Simulation summary

rev-vdW-DF2//r2SCAN+rVV10 run on clean (110) surface of tungsten, MoCl5 adsorbed on a full inhibitor layer of 1-octanethiol (bound by OctSH → C8H17S* + ½ H2; 6.1 per nm²), 1.48 nm² surface unit cell (remark: not checked against measurements; the adsorbed precursor is ionized, so this holds only at about one per cell) finished: energy change on adsorption of the intact molecule (negative if bound) = -0.78 eV
r2SCAN+rVV10 run on TiN(111), with a full layer of O in the places of the next N, and H on one O in three, carrying the product of O-H* + MoCp2H2 → O-MoH(C5H5)2* + H2, H2 adsorbed, 0.93 nm² cell (remark: not checked against measurements; the precursor's own reaction is doubtful; the reference surface relaxed to a lower form) finished: energy change on adsorption of the intact molecule (negative if bound) = -0.12 eV
optB88-vdW//r2SCAN+rVV10 run on methylated amorphous SiO2 as a model for SiOCH, with 2.8 Si–CH3 nm⁻² and 1.4 OH nm⁻², bis(cyclopentadienyl)nickel adsorbed, 1.45 nm² surface unit cell (remark: not checked against measurements; one patch of a glass that a learned potential made; the slab may have a lower form) finished: energy change on adsorption of the intact molecule (negative if bound) = -0.79 eV
rev-vdW-DF2//r2SCAN+rVV10 run on amorphous HfO2 with 6.7 OH per nm², tetrakis(dimethylamido)hafnium adsorbed on a full inhibitor layer of (3-aminopropyl)triethoxysilane (bound by APTES + H* → SiC7H18NO2* + C2H6O; 1.7 per nm²), 1.19 nm² cell (remark: not checked against measurements; one patch of a glass that a learned potential made) finished: energy change on adsorption of the intact molecule (negative if bound) = -0.79 eV